{"formula": "amorphous gallium-zinc oxide (1:2 Ga:Zn)", "case": "Zn atom (bonded to 4 O; 2.86 Å from the defect) at interstitial H (charge -1; as H on metal; nearest metals Zn at 1.6 Å, Zn at 1.7 Å, Zn at 2.9 Å, Ga at 3.0 Å and Zn at 3.2 Å)", "xc": "LAK on r2SCAN geometries", "remark": "such values missed their lab check; a learned potential made the glass; usually not the lowest form at this charge", "quadrupole coupling C_Q of ⁶⁷Zn [MHz]": 32.8}
{"formula": "clean (110) surface of tungsten", "case": "octylphosphonic acid adsorbed, cell footprint 1.48 nm²", "xc": "transition-state theory on r2SCAN+rVV10", "remark": "crowded by its periodic images", "Arrhenius activation energy of molecular desorption (250 °C) [eV]": 2.49, "log10 of the prefactor of molecular desorption in s⁻¹ (250 °C)": 20.9, "log10 of the rate constant of molecular desorption in s⁻¹ (150 °C)": -8.7, "log10 of the rate constant of molecular desorption in s⁻¹ (250 °C)": -3.0, "log10 of the rate constant of molecular desorption in s⁻¹ (350 °C)": 0.8, "log10 of the rate constant of molecular desorption in s⁻¹ (450 °C)": 3.6}
{"formula": "beta-Si3N4 (0001) surface, 6.0 NH2/nm² + 6.0 NH/nm²", "case": "reaction Hf-N-H* + Si2Cl6 → Hf-N-Si(SiCl3)Cl2* + HCl (next cycle's ligand exchange; following N-H* + HfCl4 → N-HfCl3* + HCl and then N-HfCl3* + NH3 → N-HfCl2(NH2)* + HCl and then N-HfCl2(NH2)* + NH3 → N-HfCl(NH2)2* + HCl and then N-HfCl(NH2)2* + NH3 → N-Hf(NH2)3* + HCl; the grafted Hf is bonded to one N and two NH2 of the surface; SiCl3 = trichlorosilyl), cell cross-section 1.50 nm² parallel to the surface", "xc": "HSE06-D3(BJ)//r2SCAN+rVV10", "remark": "not checked against measurements; the by-product is still bonded", "reaction energy (from the separated reactants to the adsorbed products, before desorption) [eV]": -1.48, "desorption energy of the gaseous product [eV]": 0.73}
{"formula": "amorphous SiOCN with 11 at.% H (Si40O40N18C10H14 model)", "case": "one Xe atom, site of lowest insertion energy in one supercell, nearest atom of the unperturbed glass 2.82 Å from its center, tightest contact Xe–H 2.84 Å", "xc": "r2SCAN on r2SCAN+rVV10 geometries", "remark": "not checked against measurements; the glass is a bond-switching model", "solution energy (from the free gas, negative if bound) [eV]": 0.18}
{"formula": "TiN(111) with θ(O) = 1 at the next N sites and θ(H) = 1/3 on top of the O", "case": "trimethoxy(propyl)silane adsorbed, cell footprint 0.93 nm²", "xc": "transition-state theory on r2SCAN+rVV10", "remark": "not checked against measurements; includes a surface proton's move", "Arrhenius activation energy of molecular desorption (250 °C) [eV]": 1.16, "log10 of the prefactor of molecular desorption in s⁻¹ (250 °C)": 19.4, "log10 of the rate constant of molecular desorption in s⁻¹ (150 °C)": 5.5, "log10 of the rate constant of molecular desorption in s⁻¹ (250 °C)": 8.2, "log10 of the rate constant of molecular desorption in s⁻¹ (350 °C)": 10.0, "log10 of the rate constant of molecular desorption in s⁻¹ (450 °C)": 11.2}
{"formula": "fluorinated m-HfO2(-111) at a coverage of 18.3 F atoms nm⁻²", "case": "Cl atom (bonded to Mo; one of 2 alike) of intact adsorbed MoO2Cl2, adsorbate coverage of 0.76 per nm²", "xc": "r2SCAN+rVV10", "remark": "the surface is metastable, as it has a lower form; a bond of the surface opens", "bond length Cl-Mo [Å]": 2.24, "height above the adsorbate-free surface's top heavy atom [Å]": 2.1}
{"formula": "W single atom on pristine 1H-phase MoSe2 monolayer, free-standing", "xc": "r2SCAN+rVV10", "remark": "not checked against measurements; the top is a crossing of two electronic states; a trap on the path costs more to leave; assumes that the spin changes freely", "barrier to pass through the sheet from where it lands [eV]": 0.26}
{"formula": "hydroxylated monoclinic ZrO2(-111), with 4.5 bridging OH per nm², carrying the product of O-H* + RuO4 → O-RuO3(OH)*", "case": "reaction RuO3(OH)* + H2 → (RuO3(OH)·H2)* (with its H-H bond parted), cell footprint 1.33 nm²", "xc": "r2SCAN+rVV10", "remark": "not checked against measurements", "activation barrier (from the adsorbed state) [eV]": 0.17, "transition-state energy (relative to the separated reactants) [eV]": 0.06, "reaction energy (from the separated reactants to the adsorbed products) [eV]": -3.28}
{"formula": "gaseous GaCpMe", "case": "name: (cyclopentadienyl)(methyl)gallium", "xc": "ωB97X-D3(BJ)", "Hirshfeld charge on the Ga atom [e]": 0.29, "Hirshfeld charge on the cyclopentadienyl ligand [e]": -0.17, "Hirshfeld charge on the methyl ligand [e]": -0.13, "Hirshfeld spin population on the Ga atom": 0.60, "Hirshfeld spin population on the cyclopentadienyl ligand": 0.15, "Hirshfeld spin population on the methyl ligand": 0.26}
{"formula": "gaseous GaMe2(SH)⁻", "case": "doublet, anion of: dimethyl(sulfanyl)gallium", "xc": "ωB97X-D3(BJ)", "Ga-C distance (center to ligand) [Å]": 2.028, "Ga-S distance [Å]": 2.357, "C-Ga-C angle [degrees]": 113, "smallest C-Ga-S angle [degrees]": 104, "largest C-Ga-S angle [degrees]": 107}
{"formula": "reaction Ru(tmm)(CO)3(g) + SiH3N(CH3)2(g) → RuSi(s) + CH3NCH2(g) + 4/3 CH3CCH(g) + 3 CO(g) + 7/3 H2(g)", "case": "tmm: trimethylenemethane", "xc": "rev-vdW-DF2", "remark": "this method missed its lab check, putting depositions too far uphill", "electronic reaction energy [eV]": 4.52, "reaction free energy with each gas at 1 bar (200 °C) [eV]": 0.13, "reaction free energy with each gas at 1 bar (300 °C) [eV]": -0.67, "reaction free energy with each gas at 1 bar (400 °C) [eV]": -1.47}
{"formula": "Hf0.5Zr0.5O2 (polar orthorhombic Pca2₁) doped with Lu on 6.25% of the cation sublattice and charge-balanced by vacancies on 1.56% of O sites", "case": "zero external stress, one Hf15Zr15Lu2O63 SQS supercell, one domain, index 1 for the long axis and 3 for the polar axis, pointing along P relative to fluorite", "xc": "DFT-PBEsol", "remark": "not checked against measurements", "elastic constant C11 [GPa]": 364, "elastic constant C22 [GPa]": 374, "elastic constant C33 [GPa]": 371, "elastic constant C23 [GPa]": 127, "elastic constant C13 [GPa]": 117, "elastic constant C12 [GPa]": 148}
{"formula": "Al7BN8", "sg": "Cm, #8", "case": "hafnium replacing aluminum, ordered alloy, Wyckoff position 4b, coordinated by 4 N at an average distance of 1.90 Å", "xc": "hybrid DFT (HSE06)", "remark": "a lower state may be missing; spin-orbit coupling matters here, and is left out; less sure for a partly filled d or f shell; the host's gap may be too narrow; this method missed its lab check", "transition level above valence band (+1/0) [eV]": 3.74, "transition level below conduction band (+1/0) [eV]": 1.32, "transition level above valence band (0/-1) [eV]": 4.08, "transition level below conduction band (0/-1) [eV]": 0.97}
{"formula": "clean (100) surface of copper", "case": "HfCl4 adsorbed on a full inhibitor layer of (dimethylamino)trimethylsilane (bound by SiMe3(NMe2) → SiC5H14N* + ½ H2; 2.0 per nm²), 1.01 nm² periodic slab, gas held at 10 Pa", "xc": "transition-state theory on r2SCAN+rVV10", "remark": "not checked against measurements; it binds more strongly between the inhibitors; rates may be too high at low temperature; with estimated vibrations", "log10 of the equilibrium fractional coverage by the intact molecule, ignoring reactions (250 °C)": -2.7}
{"formula": "reaction Ni(CH3N(CH3)CH2C(CH3)O)(dmap)* → Ni(dmap)* + CH3N(CH3)CH2C(CH3)O* on Ni-terminated δ-Ni2Si(100) (axes b < a < c)", "case": "dmap: 1-dimethylamino-2-propoxide", "xc": "harmonic transition-state theory on optB88-vdW//rev-vdW-DF2", "remark": "the same calculation in rev-vdW-DF2 missed its lab check on barriers; the surface itself rearranges; the barrier may be too low, as DFT didn't follow the whole path; the barrier may be far too high, as the path may not begin at the reactant's lowest pose", "log10 of the forward rate constant in s⁻¹ (200 °C)": 9.3, "log10 of the forward rate constant in s⁻¹ (300 °C)": 10.0, "log10 of the forward rate constant in s⁻¹ (400 °C)": 10.4, "log10 of the backward rate constant in s⁻¹ (300 °C, per site at unit coverages)": 3.8}
{"formula": "reactant complex of the gas-phase abstraction Ru(cymene)(chd) + OH → Ru(cyclo[C(C(CH3)2)CHCHC(CH3)CHCH])(chd) + H2O", "case": "doublet; chd: 1,3-cyclohexadiene, cymene: p-cymene", "xc": "ωB97X-D3(BJ)", "entropy at 298 K and 1 bar relative to the separated reactants [J/(mol K)]": -118.7, "Ru-O distance (additional bond between the two reactants) [Å]": 1.96, "Ru-O Mayer bond order (additional bond between the two reactants)": 0.81, "total Hirshfeld charge on the first reactant's atoms [e]": 0.31, "net spin population on the first reactant's atoms": 0.97}
{"formula": "C2H5 on the Si/Ti-terminated (0001) surface of Ti5Si3", "xc": "optB88-vdW//rev-vdW-DF2", "remark": "the same calculation in rev-vdW-DF2 missed its lab check; the program warned about an electronic state", "formation energy (against CH4(g) and H2(g)) [eV]": -0.16}
{"formula": "bare AlN(10-10)", "case": "band of the symmetric Si-C stretch of CH3 bonded to Si (mixed with the skeletal bend at Al bonded to four N; one mode per cell) at the reacting site after the step SiMe3(NMe2) → SiMe3* + NMe2*, cell covering 0.9 square nanometres", "xc": "DFT-PBEsol", "remark": "not checked against measurements; the product may have lower forms", "infrared intensity (per cell, field normal to the surface) [km/mol]": 10}
{"formula": "surface reaction Ru(OH)(ads) + H(ads) → Ru(ads) + H2O(ads) on Ru(10-15)", "xc": "harmonic transition-state theory on optB88-vdW//rev-vdW-DF2", "remark": "the same calculation in rev-vdW-DF2 missed its lab check on barriers; the saddle is only one stage's, and another may be higher; DFT didn't follow the whole path", "log10 of the forward rate constant in s⁻¹ (200 °C, per site at unit coverages)": -1.3, "log10 of the forward rate constant in s⁻¹ (300 °C, per site at unit coverages)": 1.3, "log10 of the forward rate constant in s⁻¹ (400 °C, per site at unit coverages)": 3.1, "log10 of the backward rate constant in s⁻¹ (300 °C, per site at unit coverages)": 7.6}
{"formula": "non-crystalline InGaZnO4 formed by cooling at 3 kelvin per picosecond", "case": "Zn atom (neighbours O at 1.97, 2.01, 2.04 and 2.09 Å; H at 1.81 Å; nearest metal Ga at 2.97 Å; 1.81 Å from the defect) at interstitial H (charge -1; as H on metal; nearest metals Zn at 1.8 Å, Zn at 2.0 Å, Ga at 2.0 Å, Ga at 2.8 Å and Zn at 3.1 Å)", "xc": "LAK ΔSCF on r2SCAN geometries", "remark": "not checked against measurements; a learned potential made the glass; usually not the lowest form at this charge; without the cell's charged background, about 0.2 eV higher per unit of positive charge", "core-level Zn 2p binding-energy shift (relative to its element's mean in the defect-free film) [eV]": -0.54}
{"formula": "SiH3(NiPr2) adsorbate on a bare silicon (100) substrate, p(2×2) buckled-dimer surface", "case": "coverage 0.85 per nm², reacted: split into SiC6H16N (on Si) and H (on Si), 1 Si-H bond opened", "xc": "HSE06-D3//r2SCAN+rVV10", "remark": "the same calculation in r2SCAN+rVV10 missed its lab check; other products may be lower", "reactive adsorption energy from the gas (negative if exothermic) [eV]": -2.76}
{"formula": "CNH on Si-terminated NiSi2(111)", "xc": "rev-vdW-DF2", "shortest bond from adsorbate C to surface Si [Å]": 1.99, "shortest bond from adsorbate C to surface Ni [Å]": 1.99, "shortest bond from adsorbate N to surface Si [Å]": 1.77, "C-N bond length within the adsorbate [Å]": 1.42, "N-H bond length within the adsorbate [Å]": 1.02}
{"formula": "near-interface oxygen vacancy in a-SiO2/a-InGaZnO4, structural model 2", "case": "in the amorphous SiO2, 0.5 Å away from interface 2", "xc": "DFT (r2SCAN)", "remark": "one site in one model; a metastable level in HSE06; includes a wider rearrangement of the stack; the same calculation in HSE06 missed its lab check", "transition level above valence band of amorphous InGaZnO4 (+1/0) [eV]": 1.29}
{"formula": "bare TiN(100) versus amorphous Al2O3 with 7.2 OH per nm²", "case": "initial uptake of bis(ethylbenzene)molybdenum after the inhibitor pyridine (100 Pa; a full layer wherever it stays), precursor at 10 Pa", "xc": "transition-state theory on r2SCAN+rVV10 (no better than guessing on published processes)", "remark": "this method missed its lab check on sticking probabilities; first steps on ideal surfaces, not a film's selectivity; one patch of a glass that a learned potential made; the limits are for a further step that takes 1 s or no time; the slab has a lower form; this approach missed its lab check on selectivity; uptake on Al2O3 may be too low; uptake on TiN(100) is rough", "lower limit of log10 of the uptake rate on TiN(100) over that on Al2O3 (250 °C)": -15.1, "lower limit of log10 of the uptake rate on TiN(100) over that on Al2O3 (350 °C)": -12.6, "upper limit of log10 of the uptake rate on TiN(100) over that on Al2O3 (250 °C)": -12.3, "upper limit of log10 of the uptake rate on TiN(100) over that on Al2O3 (350 °C)": -8.0}
{"formula": "amorphous In-Ga-Zn oxide (In:Ga:Zn = 1:3:6)", "case": "Zn atom (bonded to 5 O at 1.87 to 2.23 Å), defect-free, quenched sample 1", "xc": "LAK on r2SCAN geometries", "remark": "such values missed their lab check; a learned potential made the glass", "quadrupole coupling C_Q of ⁶⁷Zn [MHz]": -22.9}
{"formula": "amorphous indium-zinc oxide (2:1 In:Zn)", "case": "O atom (bonded to 3 In and 1 Zn; 3.93 Å from the defect) at an O vacancy (charge +2; the missing O was bonded to 1 In and 3 Zn; nearest metals Zn at 2.0 Å, Zn at 2.0 Å, Zn at 2.3 Å, In at 2.7 Å and In at 3.3 Å)", "xc": "DFT (r2SCAN)", "remark": "such values missed their lab check; a learned potential made the glass", "quadrupole coupling C_Q of ¹⁷O [MHz]": -2.94, "field-gradient asymmetry η": 0.28}
{"formula": "anatase polymorph of TiO2 doped substitutionally with 1 B (for Ti) and interstitially with 1 H per 8 formula units", "case": "most stable configuration found, cell and ions fully relaxed, P1 symmetry, ideal anatase axes (a ≤ b), single-domain response at fixed strain, T = 0 K", "xc": "r2SCAN+rVV10 with PBEsol's Born charges and ε∞", "remark": "this method missed its lab check; the cell is polar, so this may be a frozen ferroelectric's response", "mean static permittivity": 39.6, "static permittivity along a": 48.7, "static permittivity along b": 50.0, "static permittivity along c": 20.0}
{"formula": "tetragonal barium titanium oxide", "case": "carbon at an interstitial site", "xc": "r2SCAN with HSE06 band edges", "remark": "the perfect host is probably unstable at 0 K; a lower state may be missing; the host's gap is unsure; the carriers probably lie mostly on the host's atoms", "transition level above valence band (0/-1) [eV]": 2.88, "transition level below conduction band (0/-1) [eV]": 0.43}
{"formula": "Ga0.75Sc0.25N:Lu (2.08 cat%), layered hexagonal structure with the layers fixed flat", "case": "relaxed lattice parameters and positions (zero stress), one Ga35Sc12LuN48 SQS, no configurational averaging", "xc": "r2SCAN+rVV10", "volume per cation site [Å³]": 23.25, "c/a ratio": 1.333}
{"formula": "the gas-phase reaction GeH2(NH3) → GeH2 + NH3", "xc": "ωB97M(2)//PBE0-D3(BJ)", "remark": "not checked against measurements", "bond dissociation enthalpy at 298 K [kJ/mol]": 93.1}
{"formula": "Si4O5N2 in non-crystalline form", "case": "one Cl2 molecule", "xc": "r2SCAN+rVV10", "remark": "not checked against measurements; a learned potential made the glass; for the intact gas, which may also react with the glass", "solution energy at the lowest site (from the free gas, negative if bound, median over 5 cells) [eV]": -0.17, "solution energy at the lowest site with zero-point energy (from the free gas, negative if bound, median over 5 cells) [eV]": -0.13}
{"formula": "gas-phase oxidative-addition pathway from RuCl2(CO)2 + H2 to RuH2Cl2(CO)2", "xc": "PW6B95-D3(BJ) on a saddle from the learned potential OrbMol-v2", "remark": "not checked against measurements; DFT didn't confirm this saddle", "transition-state electronic energy relative to the separated reactants (singlet path, step 2 of 2) [kJ/mol]": 5.4}